P segregant at the N-terminated Rh(111)/TiN(111) coincidence interface (Γ = 1/1.00 atoms/nm², 16:13 interface supercell, twisted by 13.9°, TiN lattice strained -0.4% and -0.4%) was studied in RPBE (remark: not checked against measurements; an idealized interface, with no sites tried inside the TiN), where its min E_seg vs. substitutional solute in bulk Rh (E_seg < 0: segregation favored) equals -1.12 eV.
the amorphous phase of In2O3 was studied in r²SCAN+rVV10 (remark: a learned potential made the glass), where its density (ρ) equals 7.13 g/cm3.
Within RPBE//rev-vdW-DF2, an adlayer of atomic Zr on Si-terminated ZrSi2(021) (axes c < a < b) (0.92 nm² cell) (remark: not checked against measurements) is found to have an integral formation energy per adsorbate at 1.1 nm⁻², Zr(s) reference of -0.44 eV.
Within HSE06 ΔSCF, an Al atom (bonded to 6 O at 1.82 to 2.11 Å; 3.4 Å into the amorphous Al2O3 from the interface) in a stack of Al2O3 on In-terminated InAs(001) (remark: atoms' shifts narrowly missed their lab check; one small model of the interface; the frozen core made Al's shifts 12% off in test molecules) is found to have an Al 2p binding energy shift relative to the average inside the amorphous Al2O3 of 0.27 eV.
A N vacancy defect (VN) in BN [#216] (charge 0, spin 1/2, about D2d symmetry, nucleus: B with 4 N at 1.56 Å, 2.48 Å from the atom with the most spin, mean of 4 alike) was studied in hybrid DFT (HSE06), where its nuclear quadrupole coupling constant of ¹¹B equals 0.01 MHz, its Voronoi spin population of the atom equals 0.006 electrons, its s-orbital spin population in the atom's PAW sphere equals 0.001 electrons and its l = 1 component of the spin population in the atom's PAW sphere equals 0.002 electrons.
Within transition-state theory on PBE0-D3(BJ), the gas-phase reaction ZrCl3(StBu) → ZrCl3(SH) + Me2C=CH2 (remark: not checked against measurements) is found to have a log10 of the high-pressure-limit unimolecular rate constant k∞ in s⁻¹ at 200 °C of -2.9, a log10 of the high-pressure-limit unimolecular rate constant k∞ in s⁻¹ at 300 °C of 0.1 and a log10 of the high-pressure-limit unimolecular rate constant k∞ in s⁻¹ at 400 °C of 2.2.
The reaction Hf(OtBu)4 → Hf(OtBu)3* + OtBu* (Hf(OtBu)4 = tetrakis(tert-butoxo)hafnium) at a full inhibitor layer of aniline (bound by aniline → C6H6N* + ½ H2; 1.9 per nm²) on clean ruthenium (0001) surface (lateral cell area 1.57 nm², under 10 Pa of gas) was studied in transition-state theory on rev-vdW-DF2//r²SCAN+rVV10 (remark: not checked against measurements; the product can fall back, so it assumes a further step that takes 1 s; with estimated vibrations), where its log10(r_net / s⁻¹) per site at 150 °C, competing reactions neglected equals -10.7, its log10(r_net / s⁻¹) per site at 250 °C, competing reactions neglected equals -12.0 and its log10(r_net / s⁻¹) per site at 350 °C, competing reactions neglected equals -12.9.
Within ωB97X-D3(BJ), gaseous Ir(allyl)(CO)⁺ (doublet, cation of: (allyl)(carbonyl)iridium) is found to have a net Hirshfeld charge on the Ir atom of 0.47 e, a Hirshfeld charge of the allyl group of 0.36 e, a net Hirshfeld charge on coordinated CO of 0.17 e, a Hirshfeld ρs(Ir) of 0.98, a Hirshfeld spin population on the allyl ligand of 0.01 and a Hirshfeld spin population of the CO ligand of 0.01.
the H3PO4-aided reaction of Si(NHSiH3)2(OH)-NHSiH3 (SiN cluster model) with liquid water to break the Si-N bond (3 additional explicit waters, etchant concentration 1 mol/L, associative mechanism, alternative to the lowest-energy path located) was studied in r²SCAN-D4/SMD//B3LYP-D4 (remark: this method missed its lab check; ωB97M-V's Si-N barriers are far below those from measured etch rates), where its overall free-energy barrier ΔG‡ (25 °C, largest climb from the reactants or any earlier minimum) equals 62.5 kJ/mol.
A Si substitutional on Ni (SiNi) in Al3Ni2 [#164] was studied in DFT (r2SCAN), where its relaxation volume in a 180-site supercell equals 5.8 Å3, its nearest defect atom–Al distance equals 2.49 Å, its off-centre displacement of the Si defect atom from its site equals 0.07 Å and its Bader net charge of the silicon atom forming the defect equals -1.95 e.
Within ωB97M-V/C-PCM//B3LYP-D4, the aq. reaction producing CH4 + SiF(OH)3 from SiF(OH)2(CH3) + H2O (1 molar in pure water, molecules treated as undissociated, explicit solvent omitted) (remark: checked against only a few measurements) is found to have a reaction Gibbs energy ΔrG at 25 °C of -102.4 kJ/mol.
Within r²SCAN+rVV10 with PBEsol's Born charges and ε∞, the 4-formula-unit perovskite SrTiO3 cell containing 2 H in interstitial positions and 1 vacant Sr site (minimum-energy arrangement among those tried, cell and ions relaxed to zero stress, Cm, pseudocubic directions a ≤ b ≤ c, single-domain state, fixed cell, 0 K) (remark: this method missed its lab check; functionals disagree over twofold along one direction; the cell is polar, so this may be a frozen ferroelectric's response; omits the quantum motion that keeps real SrTiO3 non-polar) is found to have a lowest principal static dielectric constant of 28.1, an intermediate principal static relative permittivity of 30.3 and a static dielectric constant εs (largest principal component) of 112.
MoCl5 adsorbed on a full inhibitor layer of ethanol (bound by EtOH → C2H5O* + ½ H2; 4.2 per nm²) on bare Pt(111) (1.67 nm² cell) was studied in transition-state theory on r²SCAN+rVV10 (remark: not checked against measurements; the reference layer relaxed to a lower form; with estimated vibrations), where its molecular desorption activation energy from the local Arrhenius slope at 400 °C equals 1.42 eV, its log10 A (s⁻¹), molecular desorption, 400 °C equals 18.2, its log10(k_des/s⁻¹) for molecular desorption at 250 °C equals 4.5, its log10(k_des/s⁻¹) for molecular desorption at 400 °C equals 7.6 and its log10(k_des/s⁻¹) for molecular desorption at 550 °C equals 9.5.
The reaction GaCl(g) + H* → GaHCl* (insertion in a surface bond) at a surface Ga atom on H-terminated GaN(0001) (0.75 ML H coverage, 1.05 nm² surface cell) was studied in r²SCAN+rVV10, where its TS distance between the two Ga atoms that become bonded equals 2.86 Å, its d(Ga–H) at the TS (bond formed) equals 1.56 Å, its d(Ga–H) at the TS (bond cleaved) equals 3.35 Å and its lower bound on the imaginary vibrational wavenumber of the transition state equals 129 cm⁻¹.
gaseous Pt(CO) (name: carbonylplatinum) was studied in ωB97X-D3(BJ), where its net Hirshfeld charge on the Pt atom equals 0.06 e and its net Hirshfeld charge on coordinated CO equals -0.06 e.
Within hybrid DFT (HSE06), a dangling bond on a Si atom with two Si-Ge bonds and one Si-O bond near the interface of a HfO2/SiO2 gate stack on Si0.75Ge0.25(001) pseudomorphically strained to Si (0.4 Å into the Si0.75Ge0.25 from interface 4, the lower (001) face of Si0.75Ge0.25 against SiO2, total charge 0, reaction: Si• + H2O → Si-OH + H) (remark: one path at one site in one model; the released atom ends up bonded, not free; more than one step, with one saddle converged; not checked against measurements) is found to have a TS energy referenced to the separated reactants, neutral dangling bond and gas-phase H2O of 0.66 eV.